{"formula": "MoNiSi", "sg": "Pnma", "xc": "DFT (r2SCAN)", "EFG V_zz (Mo) [×10²¹ V/m²]": 4.83, "quadrupole asymmetry parameter for molybdenum": 0.30, "Mo NQCC (absolute value) [MHz]": 2.57, "highest nuclear quadrupole resonance frequency of molybdenum [MHz]": 0.757, "EFG V_zz (Ni) [×10²¹ V/m²]": 0.93, "quadrupole asymmetry parameter for nickel": 0.93}
{"formula": "Ce2Sc2Si2O", "sg": "I4/mmm, No. 139", "xc": "DFT (r2SCAN)", "EFG V_zz (O) [×10²¹ V/m²]": 1.83, "quadrupole asymmetry parameter for oxygen": 0.00, "O NQCC (absolute value) [MHz]": 1.13, "highest nuclear quadrupole resonance frequency of oxygen [MHz]": 0.340}